Task: estimate the DFT-r2SCAN result for the Mössbauer hyperfine parameters of 193Ir in Ca-Zr-Ir-Al compound CaZrIr₂Al (I4̄m2).
Answer: nuclear quadrupole splitting of Ir -3.37 mm/s, iridium electric field gradient (Vzz) -20.0 ×10²¹ V/m² and electric field gradient asymmetry η at the iridium nucleus 0.77

Q: What does DFT-r2SCAN give for Ba2Pt2In (C2/c)?
A: The first (lowest) plasmon energy is 9.60 eV and the width of the energy range where the principal components of Re ε differ in sign is 0.00 eV.

Task: estimate the DFT-HSE06 result for Ni_Sn in CdSnSbP (Cc).
Answer: (0/-1) acceptor level above the valence band 0.05 eV, (0/-1) acceptor level below the conduction band 0.54 eV, (-1/-2) double acceptor level above the valence band 0.42 eV and (-1/-2) double acceptor level below the conduction band 0.17 eV

Task: estimate the r2SCAN with HSE06 band edges result for Cl_O in TlCd(NO₂)₃ (R3) (9b (0.0, 0.77, 0.29), μi set by the competing phases the host would decompose into).
Answer: defect formation energy at the valence band maximum (q = +1) 0.85 eV

Q: What does r2SCAN+U shifted to the HSE06 gap give for NaMoO(PO₄) (C2/c)?
A: The long-wavelength refractive index is 2.91 and the RI at 589 nm is 1.32.

In the lab, Pb2VO2(SeO3)2Cl (monoclinic) shows a band gap of 2.41 eV.
Task: estimate the G0W0 from PBE result for Pb₂VO₂(SeO₃)₂Cl (P2₁) (structure from r2SCAN relaxation).
Answer: theoretical E_gap 3.11 eV

Q: What does r2SCAN+U give for Fe₃(AsO₄)₂(O₂)₄ (P1̄)?
A: The theoretical smallest direct band-gap energy Eg,dir is 0.68 eV.

Task: estimate the DFT-r2SCAN result for strontium calcium tungsten oxide (SrCa₂WO₆) (R3).
Answer: u_rms of O along c at 298 K 0.096 Å and 298 K rms displacement ⟨u_⊥c²⟩^(1/2) of oxygen atoms 0.093 Å

Task: estimate the DFT-r2SCAN result for the Mössbauer hyperfine parameters of 189Os in sodium calcium osmium oxide (NaCa₃OsO₆) (R3̄c).
Answer: Os quadrupole coupling constant 1.50 mm/s, osmium electric field gradient (Vzz) 2.11 ×10²¹ V/m² and electric field gradient asymmetry η at the osmium nucleus 0.00

Q: What does HSE06+SOC give for electrons in Cu3VSe4 (P-43m)?
A: The max. power factor/τ (T = 300 K) is 17 ×10¹⁰ W/(m K² s), the max. power factor/τ (T = 600 K) is 33 ×10¹⁰ W/(m K² s) and the max. power factor/τ (T = 900 K) is 41 ×10¹⁰ W/(m K² s).

Q: What does r2SCAN+rVV10 with HSE06 band edges give for R-3m RbDyO2(0001) on I4/mmm Bi2O2Te(101) (remark: 4f levels left out)?
A: The barrier height for electrons going from the substrate to the film is 5.10 eV.

Q: What does r2SCAN+SOC give for K₃GdSb₂O₆ (P3̄m1)?
A: The magneto-crystalline anisotropy energy density K_MCA is -0.066 MJ/m³ and the magnetic anisotropy ΔE is -0.094 meV per magnetic atom.